{"compound": "YPtAu2", "space_group": "I-4m2", "method": "LDA", "density of states within about 0.4 eV of the Fermi energy [states/eV per atom]": 0.339}
{"compound": "AgPS", "space_group": "Pnma", "system": "Se-for-S substitution (Se(S)), site fraction 1/8", "method": "PBEsol", "density of states within about 0.4 eV of the Fermi energy [states/eV per atom]": 0.081}
{"compound": "In4Al2N3P3", "space_group": "Cm", "system": "S-for-P substitution (S(P)) (next to 2 Al and 2 In), site fraction 1/9", "method": "HSE06", "density of states within about 0.4 eV of the Fermi energy [states/eV per atom]": 0.059}
{"compound": "Pd5CuAs", "space_group": "P4/mmm", "system": "Al-for-As substitution (Al(As)), site fraction 1/4", "method": "HSE06", "density of states within about 0.4 eV of the Fermi energy [states/eV per atom]": 0.336}
{"compound": "Y3Sc2Sb3", "space_group": "P63/mcm", "system": "La-for-Y substitution (La(Y)), 16.7% La doping", "method": "LDA", "density of states within about 0.4 eV of the Fermi energy [states/eV per atom]": 0.895}
{"compound": "La2Pd3InGa4", "space_group": "C222", "system": "Pb-for-Ga substitution (Pb(Ga)) (site 1 of 3), site fraction 1/12", "method": "v2-sregTM", "density of states within about 0.4 eV of the Fermi energy [states/eV per atom]": 0.549}
{"compound": "Ta4CN3", "space_group": "P-6m2", "system": "As-for-N substitution (As(N)) (site 1 of 2), site fraction 1/12", "method": "revTPSS", "density of states within about 0.4 eV of the Fermi energy [states/eV per atom]": 0.367}
{"compound": "Fe8NiGa3", "space_group": "C2", "system": "far pair", "method": "PBEsol", "density of states within about 0.4 eV of the Fermi energy [states/eV per atom]": 0.797, "near-EF spin polarization [%]": -18.69, "net μ_spin per cell [μ_B]": 35.37, "largest on-site spin moment [μ_B]": 2.275}
{"compound": "Lu5Ga3O", "space_group": "Fmmm", "system": "neutral missing Lu atom (V(Lu)) (4-fold site), supercell of 36 atoms", "method": "r²SCAN+rVV10", "density of states within about 0.4 eV of the Fermi energy [states/eV per atom]": 0.450}
{"compound": "Heusler MnCo2Sn", "system": "Zn-for-Co substitution (Zn(Co)), site fraction 1/16", "method": "PBEsol", "density of states within about 0.4 eV of the Fermi energy [states/eV per atom]": 0.476, "near-EF spin polarization [%]": 35.31, "largest on-site spin moment [μ_B]": 3.156}
{"compound": "MgYNiCu", "space_group": "F-43m", "method": "HSE06", "density of states within about 0.4 eV of the Fermi energy [states/eV per atom]": 0.548}
{"compound": "YRh2Sn", "space_group": "P4/mmm", "system": "Sb-for-Sn substitution (Sb(Sn)), site fraction 1/8", "method": "PBEsol", "density of states within about 0.4 eV of the Fermi energy [states/eV per atom]": 0.594}